First-principles data

At the HSE06-D3(BJ)//r2SCAN+rVV10 level, the etch step (*O)SiCl3 + HF(g) → *OH + SiCl3F(g) (HF breaking the last Si-O back bond; once the site has reacted with 2 HCl) on α-cristobalite SiO2(101) with 4.9 single silanols per nm² (1.63 nm² cell) shows a calculated band gap of the thin slab before the reaction step, including surface states of 7.49 eV, a slab HOMO energy vs. vacuum before the reaction step of -8.91 eV, a lowest unoccupied orbital energy of the initial slab on the absolute vacuum scale of -1.42 eV, a calculated electronic gap of the thin product slab (surface states included, no gas-phase products present) of 7.77 eV, a highest occupied orbital energy ε_HOMO of the slab relative to E_vac (post-step, any volatile product removed) of -9.15 eV and an E_LUMO − E_vac of the slab (after the step, any gaseous product desorbed) of -1.38 eV.
At the HSE06-D3(BJ)//r2SCAN+rVV10 level, the etch step (*N)2Si(OH)2 + H2O(g) + H2O(g) → (*N)Si(OH)3 + *NH + H2O(g) (H2O breaking the Si-N back bond, with a second H2O as the proton's relay; once the site has reacted with 1 H2O; the site also has a dative bond to *NH2) on β-Si3N4(0001) with 6.0 OH and 6.0 NH per nm² (1.50 nm² cell) (remark: includes the relief of any strain from the step before; one edge is a state of the slab's back; the surface is metastable, as it has a lower form) shows a calculated electronic gap of the thin product slab (surface states included, no gas-phase products present) of 5.00 eV, a highest occupied orbital energy ε_HOMO of the slab relative to E_vac (post-step, any volatile product removed) of -7.03 eV and an E_LUMO − E_vac of the slab (after the step, any gaseous product desorbed) of -2.04 eV.